DFT results

We ran DFT (r2SCAN) on La2MgOZr (P4/mmm) and found that its reflection dip wavelength λ_dip is 700 nm and its dip reflectivity R_dip is 52 %. When GdMgNaO6W (P2_1) is calculated with DFT (r2SCAN), the second-order elastic constant C46 is -0.1 GPa. We ran r2SCAN+rVV10 shifted to the HSE06 gap on ordered Sn0.5Ge0.5S2 (C2/m) and found that its calculated absorption threshold measured from the band-gap energy is 0.45 eV, its direct absorption edge (α = 10 μm⁻¹) is 2.76 eV, its direct absorption coefficient at 589 nm is 0.54 per μm and its limiting efficiency of a 0.5-micrometre-thick solar cell based on the direct absorption spectrum is 15.0 %. When Bi3SeTe4Y8 (R-3m) is calculated with r2SCAN+rVV10, the lightness (L*) is 61, the CIELAB a* is -2, the b* coordinate in CIELAB colour space is -2 and the C* (CIELAB color) is 3. We ran DFT (r2SCAN) on CaLa4Zn (P4/mmm) and found that its compression modulus is 26 GPa. When Ir3YZn2 (P6/mmm) is calculated with DFT (r2SCAN), the density of states at the Fermi level is 0.77 per eV per atom. When N2SiTi4 (Cmcm) is calculated with DFT (r2SCAN), the second-order elastic constant C44 is 106 GPa, the second-order elastic constant C55 is 154 GPa and the second-order elastic constant C66 is 167 GPa. When Au3CaSi2 (C2/m) is calculated with DFT (r2SCAN), the interband ε2 at 3 eV is 10 and the interband ε2 at 5 eV is 7.6.